Simulation summary

Crystal & Symmetry & Case & Method & Nearest-neighbor distance of Nb at the dislocation core, charge state 0 [Å] & Loewdin partial charge of the niobium atom at the dislocation core, for overall defect charge 0 [e] & Local magnetic moment of Nb at the dislocation core, charge state 0 (Hirshfeld partitioning) [μ_B] & Distance from the dislocation core center to the most stable site, q = 0 [Å] & Percentage excess in Voronoi volume, in the pristine core, at its preferred site in charge state 0 [%] \\
\hline
Si & Fd-3m & Nb on Si's site at the 90° Shockley partial, Burgers vector 1/6⟨112⟩, line along ⟨110⟩, glide plane (111), core structure: glide set, with the single-period reconstruction, one defect per 15.4 Å of line & r2SCAN & 2.53 & 0.39 & 0.53 & 0.9 & -1.2 \\